Ca3YNi8 [Cm], neutral Ca-on-Ni antisite (site 2 of 4), 36-atom cell, from the pure elements
functional: MACE-MPA-0 (machine-learned potential)
defect formation energy: 2.24 eV

GeO2 [Pnma], (100) surface, 7.2 Å film
functional: HSE12
IP: 7.97 eV

(100)-oriented Ag$_2$Au$_2$La surface [I4/mmm], d$_{slab}$ = 6.0 Å
functional: WC
remark: doubtful: it includes the strain energy of another functional's geometry
γ$_{surf}$: 1.32 J m⁻²

La2RhAu3Zn4 [P-4m2], neutral Zn vacancy (site 1 of 3), 30-atom cell, from the pure elements
functional: r2SCAN
defect formation energy: 0.96 eV

(11$\bar{2}$0)-oriented AlGa$_2$BAs$_4$ surface [R3m], d$_{slab}$ = 5.8 Å
functional: HSE06
theoretical smallest direct gap: 0.727 eV

CuSrO$_2$ [Cmcm], scandium atom occupying a strontium lattice site, 1 of 8 replaced
functional: r2SCAN+SOC
density of states N(E) averaged over approximately E$_F$ ± 0.4 eV: 0.219 states/eV per atom

Hf$_2$Si [I4/mcm], niobium atom occupying a hafnium lattice site, 1 of 16 replaced
functional: r2SCAN+D3(BJ)+SOC
density of states N(E) averaged over approximately E$_F$ ± 0.4 eV: 0.394 states/eV per atom

CdNi$_4$Lu [F$\bar{4}$3m], neutral interstitial helium, 24-site supercell, all Δμ = 0 relative to the elemental phases
functional: HSE06
remark: doubtful: it includes the strain energy of another functional's geometry
defect formation energy: 3.74 eV

La2Ru3Ni [R-3m], neutral Ni vacancy, 24-atom cell, from the pure elements
functional: OFR2
remark: doubtful: it includes the strain energy of another functional's geometry
defect formation energy: 1.53 eV

Si$_6$CSn$_4$Ge [P1], arsenic atom occupying a tin lattice site (site 2 of 4), 1 of 12 replaced
functional: r2SCAN
a-axis lattice constant: 5.632 Å
b-axis length: 6.865 Å
unit-cell parameter c: 7.974 Å
average distance from the impurity site to the 4 nearest atoms: 2.527 Å
atomic volume change ΔΩ/Ω$_0$: -1.036 %

ordered Sc$_{0.25}$Al$_{0.75}$N [Amm2], neutral interstitial oxygen, 64-site supercell, all Δμ = 0 relative to the elemental phases
functional: HSE06
defect formation energy: 0.19 eV

L12 Cu$_3$Al
functional: WC
theoretical bandgap: 0.00 eV

CdCN$_2$ [R$\bar{3}$m], vanadium atom occupying a cadmium lattice site, 6.25% V-doped
functional: PBEsol
remark: doubtful
theoretical maximum bandgap in the neighbourhood of the Fermi energy: 1.766 eV

MnTiF6 [Fm-3m], (001) surface, 4.0 Å film
functional: r2SCAN
net spin moment: 0.62 μ_B/atom

Pd$_3$IrGe$_2$Si$_2$ [Pm]
functional: r2SCAN
density of states N(E) averaged over approximately E$_F$ ± 0.4 eV: 0.242 states/eV per atom

Au$_2$GeBi$_2$ [P$\bar{1}$]
functional: SevenNet-l3i5 (machine-learned potential)
remark: without LO-TO splitting
maximum zone-center phonon frequency (no LO-TO splitting): 169 cm-1

ordered Mg$_{0.25}$Zn$_{0.75}$La [Pmmm], strontium atom occupying a lanthanum lattice site (next to 6 La, 2 Mg and 6 Zn), 1 of 16 replaced
functional: r2SCAN
substitution energy: 0.36 eV

Nb$_6$CS$_7$ [P1], near configuration
functional: MACE-MPA-0 (machine-learned potential)
remark: doubtful: the cells may differ in a second way, such as a distortion that only some of them made, so their differences needn't come from the stated change
pair interaction energy (negative = attractive): -1.376 eV

CaScTiPt2 [I-4m2], (100) surface, 8.7 Å film
functional: PBEsol
density of states N(E) averaged over approximately E$_F$ ± 0.2 eV: 1.157 states/eV per atom

SnPb$_2$Mg$_2$S$_5$ [C2/m], sodium atom occupying a magnesium lattice site, 1 of 6 replaced
functional: r2SCAN
a-axis lattice constant: 6.842 Å
b-axis length: 3.950 Å
unit-cell parameter c: 16.90 Å
average distance from the impurity site to the 6 nearest atoms: 2.855 Å
atomic volume change ΔΩ/Ω$_0$: 0.337 %

(110)-oriented GaCuLaCa surface [F$\bar{4}$3m], d$_{slab}$ = 10.2 Å
functional: LDA
remark: doubtful: it includes the strain energy of another functional's geometry
γ$_{surf}$: 0.89 J m⁻²

(0001)-oriented InZn$_3$Ag$_3$ surface [P6$_3$/m], d$_{slab}$ = 11.6 Å
functional: HSE06
remark: doubtful: it includes the strain energy of another functional's geometry
γ$_{surf}$: 0.69 J m⁻²

(100)-oriented SnGe$_4$Si surface [I$\bar{4}$m2], H-passivated thin film, t = 8.2 Å
functional: LAK
IP: 4.49 eV

(0001)-oriented Sn$_6$PtSr$_2$ surface [P$\bar{3}$m1], d$_{slab}$ = 18.0 Å
functional: LDA
remark: doubtful: the cells may differ in a second way, such as a distortion that only some of them made, so their differences needn't come from the stated change
vacuum work function: 4.59 eV

Sn2Si7C3 [Cm]
functional: PET-OMat-S (machine-learned potential)
enthalpy of formation: 0.41 eV atom⁻¹

Zr$_2$Mg$_3$ [R$\bar{3}$m], cadmium atom occupying a magnesium lattice site (next to 9 Mg and 3 Zr), 3.7% Cd-doped
functional: HSE06
density of states N(E) averaged over approximately E$_F$ ± 0.4 eV: 0.525 states/eV per atom

Cd$_3$SeTe$_2$ [Cc], phosphorus atom occupying a selenium lattice site, 1 of 6 replaced
functional: r2SCAN
substitution energy: 2.15 eV

Ta6Nb6Pd3Pt [R3]
functional: MACE-MPA-0 (machine-learned potential)
enthalpy of formation: -0.21 eV atom⁻¹

(100)-oriented InAg$_2$Sr$_2$ surface [C2/c], d$_{slab}$ = 20.5 Å
functional: r2SCAN
vacuum work function: 2.40 eV

(110)-oriented GaAu$_2$Sb surface [I$\bar{4}$2d], d$_{slab}$ = 9.6 Å
functional: PBEsol
avg. NN distance r$_{NN}$: 2.571 Å
slab thickness d between the centres of the outermost atoms: 8.897 Å
smallest interatomic separation: 2.498 Å

Al$_2$AuPdCa$_2$Ge$_2$ [Pm]
functional: PET-MAD-S 1.6 (machine-learned potential)
excess enthalpy over a mechanical mixture of R3m CaPdAlGe and R3m CaAuAlGe: -4.536 meV atom⁻¹

CdCs$_2$I$_4$ [P2$_1$/m], gallium atom occupying a cadmium lattice site, 1 of 4 replaced
functional: HSE06
a-axis lattice constant: 8.306 Å
b-axis length: 8.529 Å
unit-cell parameter c: 11.06 Å
average distance from the impurity site to the 4 nearest atoms: 2.796 Å
atomic volume change ΔΩ/Ω$_0$: -0.309 %